formula  case  functional  remark  Bader charge of In (ground state) [e]  Bader charge of In (with the core hole, counting its charge) [e]
bare bixbyite In2O3(111)  surface In atom (bonded to 5 O, and to Cl of the adsorbate; 0.9 Å below the adsorbate-free surface's top heavy atom) beside intact adsorbed HfCl4, coverage 0.56 per nm²  r²SCAN on r²SCAN+rVV10 geometries  partly dissociated, with a bond stretched by over 18%; at best metastable, as a reacted form is lower  1.90  2.33